C14 Laves phase KAu₂ [#194], r2SCAN-relaxed structure
functional: LAK
ρ₀λ product along a (constant mean free path approximation): 19.8 ×10⁻¹⁶ Ω m²
ρ₀λ product along c (constant mean free path approximation): 21.2 ×10⁻¹⁶ Ω m²
ρλ (constant λ, from direction-averaged σ): 20.2 ×10⁻¹⁶ Ω m²

a vacancy of O at the 180° domain wall on (100) in polar orthorhombic (Pca21) HfO2, with the tetragonal pattern kept and the polar layers in register, charge +2, defect at (0.25, 0.75, 0.25) of the non-polar parent's cell, 3-fold O site, one defect per 51 Å² of wall, wall moving with oxygen staying in its cation tetrahedron
functional: r²SCAN on r²SCAN+rVV10 geometries
remark: not checked against measurements; depends on the cell's width
activation energy for motion of an equal area of pristine domain wall: 0.321 eV

a-InGaZnO₄ (low density, 4.75 g/cc), O atom (bonded to 1 In, 1 Ga and 1 Zn; to 1 In, 1 Ga and 2 Zn without the defect; 1.49 Å from the defect) at an O vacancy holding one H (charge +1; as H on metal; the missing O was bonded to 2 In and 1 Ga; nearest metals Ga at 1.9 Å, In at 2.4 Å, In at 2.9 Å, Zn at 3.3 Å and Zn at 4.0 Å)
functional: DFT (r2SCAN)
remark: such values missed their lab check; a learned potential made the glass
oxygen-17 quadrupolar coupling C_Q: 4.80 MHz
η (EFG): 0.77

HfO₂:In (6.25 cat%) in the monoclinic P21/c phase with compensating V_O on 1.56% of sites, in-plane lattice fixed to the polar phase's (001) plane at 0% biaxial strain, most stable orientation of this phase, one Hf₃₀In₂O₆₃ special quasirandom structure
functional: r²SCAN+rVV10
remark: not checked against measurements
one third of the trace of the static dielectric tensor at fixed strain: 17.0
out-of-plane static dielectric constant (constant strain, long axis parallel to the film normal, twofold axis perpendicular to it): 14.5
mean optical dielectric constant: 4.56
ε_min^S (static, smallest principal value): 14.1
intermediate principal static dielectric constant (strain-clamped): 18.3
highest principal component of the static clamped-strain permittivity: 18.6

gaseous ZnCl(NiPr2), name: chloro(diisopropylamido)zinc
functional: r²SCAN-D4//ωB97X-D3(BJ)
remark: not checked against measurements
VIE: 7.54 eV
adiabatic ionization energy (AIE): 7.31 eV
adiabatic electron affinity: 0.48 eV
VDE (anion): 1.76 eV

bixbyite In₂O₃ [#206], native oxygen interstitial (Oᵢ), charge 0, C1 symmetry, local vibrational mode: the only one, mainly a stretch of O-O
functional: PBEsol at r²SCAN's lattice
remark: its lab check passed, but had no case like this
harmonic frequency ω: 908 1/cm

AlAs [#216], antiphase boundary with (110) as its boundary plane, after in-plane rigid-body translation from the ideal structure, 3% compressive strain normal to the plane, including work against the constant stress
functional: PBEsol on r²SCAN geometries
remark: not checked against measurements
planar fault energy: 892 mJ/m²

monoclinic Ga₂O₃, chromium substituting for gallium (Cr_{Ga}), 4-fold O-coordinated Ga site, mean distance 1.84 Å, total magnetic moment 0 μB for q = +3 and 1 μB for q = +2
functional: hybrid DFT (HSE06)
remark: such values missed their lab check
reorganization energy in charge state +3, from the optimized geometry of charge state +2: 1.11 eV
S (q = +3, from the q = +2 geometry): 24
effective phonon energy ħΩ in charge state +3, along the +3/+2 configuration coordinate: 39 meV
reorganization energy in charge state +2, from the optimized geometry of charge state +3: 1.18 eV
S (q = +2, from the q = +3 geometry): 26
effective phonon energy ħΩ in charge state +2, along the +3/+2 configuration coordinate: 40 meV

AlN(10-10) with NH₂ and H coadsorbed on all surface Al and N sites, respectively (one per site), reaction N-AlMe2* + N → N-AlMe(CH2)* + NH (hydrogen abstraction by a radical; following N-H* + AlMe3 → N-AlMe2* + CH4; the grafted Al is bonded to one N and one NH2 of the surface), A_cell = 0.93 nm²
functional: HSE06-D3(BJ)//r²SCAN+rVV10
remark: not checked against measurements
final-state energy with the by-product desorbed, referenced to the isolated reactants: 0.65 eV
ΔE (separated reactants → adsorbed products, before desorption): 0.53 eV
E_des of the gas-phase product: 0.13 eV

the gas-phase dissociative electron attachment e⁻ + WClBr3 → WBr3⁻ + Cl
functional: ωB97M-V//ωB97X-D3(BJ)
remark: not checked against measurements
0 K thermochemical limit for the reaction: 1.73 eV

freestanding ZrO₂ membrane with (111) faces and 8 cation layers, derived from the polar oIII polymorph (Pca2_1), c as the polar axis, unpassivated
functional: r²SCAN+rVV10
remark: this method missed its lab check
relative change in interlayer spacing from the bulk value for cation layers 1 and 2 (layer 1 at the positive face of the polarisation): -0.6 %
relative change in interlayer spacing from the bulk value for cation layers 2 and 3 (layer 1 at the positive face of the polarisation): 0.8 %
relative change in interlayer spacing from the bulk value for cation layers 3 and 4 (layer 1 at the positive face of the polarisation): 0.7 %
relative change in interlayer spacing from the bulk value for cation layers 4 and 5 (layer 1 at the positive face of the polarisation): 0.7 %
relative change in interlayer spacing from the bulk value for cation layers 5 and 6 (layer 1 at the positive face of the polarisation): 0.7 %
relative change in interlayer spacing from the bulk value for cation layers 6 and 7 (layer 1 at the positive face of the polarisation): 0.6 %

amorphous SiO₂ with 4.1×10¹⁴ OH/cm², reaction O-H* + HfI4 → O-HfI3* + HI at a full inhibitor layer of butylphosphonic acid (bound by BuPO3H2 + OH* → PC4H10O3* + H2O; 3.4 per nm²), less one molecule per cell,, cell footprint 1.45 nm², gas pressure set to 10 Pa
functional: transition-state theory on HSE06-D3(BJ)//r²SCAN+rVV10
remark: not checked against measurements; an unconfirmed saddle; one patch of a glass that a learned potential made; the separated products may be too high; the slab has a lower form; with estimated vibrations
log10 of the net rate per site in s⁻¹ at 150 °C, for this reaction in the absence of competing ones: -3.8
log10 of the net rate per site in s⁻¹ at 250 °C, for this reaction in the absence of competing ones: -0.6
log10 of the net rate per site in s⁻¹ at 350 °C, for this reaction in the absence of competing ones: 1.6